Crystal & Case & Method & Remark & Bader charge of Ne [e] & Largest displacement of an atom of the glass [Å] & Strain energy of the glass [eV] \\
\hline
Zr2Al2O7 glass & one Ne atom, most stable site in a single supercell, center 2.55 Å from the nearest unperturbed host atom, shortest guest–host distance d(Ne–O) = 2.59 Å, static & r2SCAN+rVV10 & a learned potential made the glass & -0.05 & 0.07 & 0.02 \\